Computed values

## fivefold site on the (100) surface of ScF₃, reaction Sc(OiPr)2* + F* + iPrOH(g) → Sc(OiPr)3* + HF(g) at a top Sc atom (originally bonded to 5 F), 1.62 nm² supercell
r²SCAN+rVV10 results
remark: not checked against measurements; a state may be metastable; includes a rearrangement of the surface
reaction energy for uptake of the ligand: 0.74 eV

## amorphous ZrF4, reaction Zr(C2H5)3* + F* + Zn(C2H5)2(g) → Zr(C2H5)4* + ZnF(C2H5)(g) at a top Zr atom (originally bonded to 6 F), 1.39 nm² cell
ωB97M-V//r²SCAN+rVV10 results
remark: not checked against measurements; one site of one small amorphous model
reaction energy for uptake of the ligand: 1.81 eV

## fluorinated monoclinic HfO2(-111), with 18.3 F per nm², reaction Hf(PEt3)* + PEt3(g) → Hf(PEt3)2* at a top Hf atom (originally bonded to 6 F; already out on the surface, 6.3 Å from its lattice site), in a rebuilt form of the surface, 1.31 nm² cell
r²SCAN+rVV10 results
remark: not checked against measurements; crowded by its periodic images; the surface has many rebuilt forms, and lower ones may exist; the surface is metastable, as it has a lower form
reaction energy for uptake of the ligand: -1.59 eV

## GaF3(01-12) with one added GaF3 unit, reaction GaBr2* + F* + SiBr4(g) → GaBr3* + SiFBr3(g) at the added Ga atom (originally bonded to 6 F), 2.01 nm² cell
RPBE//r²SCAN+rVV10 results
remark: not checked against measurements; a state may be metastable
reaction energy for uptake of the ligand: -0.55 eV